First-principles data

Formula  Space group  Case  Functional  Remark  Result
the gas-phase reaction CH3C(O)NCH2 → CH3CO + CH2N  -  -  a collision-limit estimate on r²SCAN-D4//PBE0-D3(BJ) with Lindemann falloff  not checked against measurements  log10 of an upper bound on the rate constant in s⁻¹ (300 °C, in 100 Pa of N2) -7.7
amorphous InGaZnO₄ generated with a cooling rate of 3 K/ps  -  Ga atom (bonded to 4 O; 3.61 Å from the defect) at an O vacancy (charge 0; the missing O was bonded to 3 In; nearest metals In at 1.7 Å, In at 2.1 Å, In at 2.4 Å, Ga at 2.9 Å and Ga at 3.5 Å)  HSE06 on r²SCAN geometries  such values missed their lab check; a learned potential made the glass  quadrupole coupling C_Q of ⁷¹Ga 12.5 MHz
Mo  No. 229  freestanding 2.37-nm-thick (100)-oriented thin film, 15 monolayers, 300 K, transport along [001], projected onto atomic spheres  r²SCAN  -  share of the ballistic conductance (layer 1 from the top) 16.4 %; share of the ballistic conductance (layer 2 from the top) 3.9 %; share of the ballistic conductance (layer 3 from the top) 6.9 %; share of the ballistic conductance (layer 4 from the top) 4.0 %; share of the ballistic conductance (layer 5 from the top) 5.8 %; share of the ballistic conductance (layer 6 from the top) 4.5 %
initially clean (10-10) surface of GaN after 2.0 N per nm² have each been replaced by 3 Cl  -  A = 0.99 nm² per surface cell  RPBE//r²SCAN+rVV10  -  shift of the vacuum level from the unmodified surface (against the potential deep in the slab) 1.97 eV
SiHI2 adsorbed on Si-terminated ZrSi2(021) (axes c < a < b)  -  -  optB88-vdW//rev-vdW-DF2  the same calculation in rev-vdW-DF2 missed its lab check  formation energy (against HI(g), SiH4(g) and H2(g)) -2.75 eV
five-coordinate site of α-AlF₃(01-12)  -  reaction Al* + 3 F* + CO(g) → Al vacancy + AlF3(CO)(g) at a top Al atom (originally bonded to 5 F), A = 1.92 nm² per surface cell  rev-vdW-DF2//r²SCAN+rVV10  not checked against measurements  overall reaction energy per atom removed 4.12 eV
Fe + Ru system (two neutral atoms in free space)  -  energetically most favorable electronic state identified  scalar-relativistic r²SCAN  -  highest occupied orbital energy (0.6 Å apart) -3.79 eV; highest occupied orbital energy (0.7 Å apart) -4.29 eV; highest occupied orbital energy (0.8 Å apart) -4.37 eV; highest occupied orbital energy (0.9 Å apart) -4.46 eV; highest occupied orbital energy (1 Å apart) -3.59 eV; highest occupied orbital energy (1.1 Å apart) -3.50 eV
gas-phase reaction Si(NHtBu)(NMe2)3 → Si(NMe2)3 + NHtBu  -  -  a collision-limit estimate on ωB97M-V//PBE0-D3(BJ)  not checked against measurements  log10 of an upper bound on the high-pressure rate constant in s⁻¹ (200 °C) -27.9; log10 of an upper bound on the high-pressure rate constant in s⁻¹ (300 °C) -19.3; log10 of an upper bound on the high-pressure rate constant in s⁻¹ (400 °C) -13.3
the gas-phase dissociative ionization e⁻ + BEt → B⁺ + C2H5 + 2 e⁻  -  -  B2GP-PLYP-D3(BJ)//ωB97X-D3(BJ)  not checked against measurements  thermochemical threshold energy at 0 K 12.10 eV
freestanding (001)-oriented brookite (Pbca) TiO₂ film 6 cation layers thick  -  hkl in the 9.2 × 5.4 × 5.1 Å cell setting, 1 NH₃/50 Å² adsorbed on each face  LDA on r²SCAN+rVV10 geometries  not checked against measurements; these methods wrongly put other TiO2 phases below rutile  energy relative to the bulk rutile (P42/mnm) phase and free NH3 at 0 K 188.9 meV per cation; energy of the crystal that it was cut from relative to the bulk rutile (P42/mnm) phase -31.7 meV per cation
reaction HCl* → Cl* + H* on Si-terminated CoSi2(111) precovered with 8.1 Cl per nm²  -  lateral cell area: 1.12 nm²  RPBE//rev-vdW-DF2  the barrier may be too high, as the path starts above the reactants' lowest state; the surface itself rearranges  energy of the transition state relative to the gas-phase reactant 2.61 eV; energy of the transition state less that on the clean surface, both relative to the gas 2.25 eV
amorphous Si3N4 with 4.3 NH2 and 4.3 NH per nm²  -  reaction [C2F3O2]* + MoO2Cl2 → Cl* + [C2F3O2]MoO2Cl at a full inhibitor layer of CF3COOH (bound by CF3COOH + NH2* → C2O2F3* + NH3; 3.4 per nm²), less one molecule per cell,, 1.16 nm² cell, gas at 10 Pa  transition-state theory on ωB97M-V//r²SCAN+rVV10  not checked against measurements; its edge-sharing tetrahedra may be unusually reactive; one patch of a glass that a learned potential made; the slab has a lower form; with estimated vibrations  log10 of the net rate per site in s⁻¹, ignoring competing reactions (250 °C) -10.1; log10 of the net rate per site in s⁻¹, ignoring competing reactions (400 °C) -8.0; log10 of the net rate per site in s⁻¹, ignoring competing reactions (550 °C) -6.7